r2SCAN and r2SCAN+rVV10 run on TeSe3O [P1] (remark: signs depend on the cell's orientation) finished: ionic Pockels coefficient r11 = 7.71 pm/V, ionic Pockels coefficient r32 = 9.17 pm/V, ionic Pockels coefficient r42 = 10.6 pm/V, ionic Pockels coefficient r22 = 4.99 pm/V, ionic Pockels coefficient r43 = 2.45 pm/V, ionic Pockels coefficient r62 = 2.24 pm/V
r2SCAN and r2SCAN+rVV10 run on ordered Mg0.5Hg0.5Se [Cm] (remark: signs depend on the cell's orientation) finished: ionic Pockels coefficient r11 = 5.08 pm/V, ionic Pockels coefficient r42 = -5.44 pm/V, ionic Pockels coefficient r23 = -2.81 pm/V, ionic Pockels coefficient r31 = -2.39 pm/V, ionic Pockels coefficient r62 = -2.17 pm/V, ionic Pockels coefficient r21 = -1.92 pm/V
r2SCAN run on calcium indium oxide (Ca3In2O6) [Pmc2_1] (remark: signs depend on the cell's orientation) finished: ionic Pockels coefficient r33 = -2.34 pm/V, ionic Pockels coefficient r13 = -0.93 pm/V, ionic Pockels coefficient r23 = -0.93 pm/V, ionic Pockels coefficient r42 = -0.16 pm/V, ionic Pockels coefficient r51 = -0.07 pm/V
r2SCAN run on La6Al2GeS14 [P3] (remark: signs depend on the cell's orientation) finished: ionic Pockels coefficient r33 = -1.17 pm/V, ionic Pockels coefficient r11 = -0.23 pm/V, ionic Pockels coefficient r22 = -0.20 pm/V, ionic Pockels coefficient r13 = 0.03 pm/V, ionic Pockels coefficient r51 = 0.12 pm/V, ionic Pockels coefficient r41 = 0.04 pm/V
r2SCAN run on silver platinum fluoride (Ag3PtF7) [Cm] (remark: signs depend on the cell's orientation) finished: ionic Pockels coefficient r31 = 0.93 pm/V, ionic Pockels coefficient r53 = -0.21 pm/V, ionic Pockels coefficient r33 = -1.45 pm/V, ionic Pockels coefficient r51 = -0.73 pm/V, ionic Pockels coefficient r13 = -0.03 pm/V, ionic Pockels coefficient r62 = 1.23 pm/V
r2SCAN run on AuSiP [R3m] (remark: signs depend on the cell's orientation) finished: ionic Pockels coefficient r33 = -0.11 pm/V, ionic Pockels coefficient r22 = -0.15 pm/V, ionic Pockels coefficient r13 = 0.12 pm/V, ionic Pockels coefficient r51 = 0.08 pm/V
r2SCAN run on Mg3ZnO4 [Cm] (remark: signs depend on the cell's orientation) finished: ionic Pockels coefficient r51 = -1.19 pm/V, ionic Pockels coefficient r13 = -1.06 pm/V, ionic Pockels coefficient r11 = -0.96 pm/V, ionic Pockels coefficient r33 = 0.51 pm/V, ionic Pockels coefficient r62 = 0.48 pm/V, ionic Pockels coefficient r21 = 0.45 pm/V
r2SCAN run on molybdenum oxide (MoO3) [P6_3] (remark: signs depend on the cell's orientation) finished: ionic Pockels coefficient r33 = -17.3 pm/V, ionic Pockels coefficient r51 = -9.73 pm/V, ionic Pockels coefficient r13 = -7.69 pm/V, ionic Pockels coefficient r41 = -0.94 pm/V